formula & system & theory & remark & m_loc(Ag), q = +1, PAW-sphere projection [Bohr magnetons] \\
\hline
4H-silicon carbide & Ag_Si, lattice site of multiplicity 2 and Wyckoff letter b, bonded to 4 C, bond lengths averaging 1.89 Å & DFT-r2SCAN & the spin is unsure; this charge state isn't settled & 0.30 \\